{"compound": "LaTlPb2", "space_group": "#123", "method": "DFT-r2SCAN", "ΔHf [eV atom⁻¹]": -0.54}
{"compound": "tetradymite-type Sb2Te2Se", "method": "r2SCAN+rVV10", "ΔHf [eV atom⁻¹]": -0.20}
{"compound": "WSbAsO6", "space_group": "#7", "method": "DFT-r2SCAN", "ΔHf [eV atom⁻¹]": -1.76}
{"compound": "Y3HgInBr12", "space_group": "#5", "method": "r2SCAN+rVV10", "ΔHf [eV atom⁻¹]": -1.71}
{"compound": "Cd5S4Br2", "space_group": "#115", "method": "HSE06+D3", "ΔHf [eV atom⁻¹]": -0.79}
{"compound": "strontium metatantalate", "space_group": "#162", "system": "spin polarisation off", "method": "DFT-r2SCAN", "ΔHf [eV atom⁻¹]": -3.26}
{"compound": "FeNiPtGe", "space_group": "Pmmm", "method": "DFT-r2SCAN", "ΔHf [eV atom⁻¹]": -0.20}
{"compound": "Rb2KPOS3", "space_group": "#8", "method": "DFT-r2SCAN", "ΔHf [eV atom⁻¹]": -1.46}
{"compound": "KAlSiS4", "space_group": "#82", "method": "DFT (LDA)", "ΔHf [eV atom⁻¹]": -1.04}
{"compound": "Li2BC", "space_group": "R-3m", "method": "r2SCAN+rVV10", "ΔHf [eV atom⁻¹]": -0.32}
{"compound": "cesium tetrachloromercurate", "space_group": "#14", "method": "DFT-r2SCAN", "ΔHf [eV atom⁻¹]": -1.68}
{"compound": "YMg2S3", "space_group": "#12", "method": "DFT-r2SCAN", "ΔHf [eV atom⁻¹]": -1.75}
{"compound": "Na2Li2AgCl5", "space_group": "#71", "method": "r2SCAN+rVV10", "ΔHf [eV atom⁻¹]": -1.82}
{"compound": "magnesium metaborate", "space_group": "#14", "method": "DFT-r2SCAN", "ΔHf [eV atom⁻¹]": -2.72}
{"compound": "SnICl", "space_group": "#62", "method": "r2SCAN+rVV10", "ΔHf [eV atom⁻¹]": -0.87}
{"compound": "SrIn6", "space_group": "#166", "method": "DFT-r2SCAN", "ΔHf [eV atom⁻¹]": -0.28}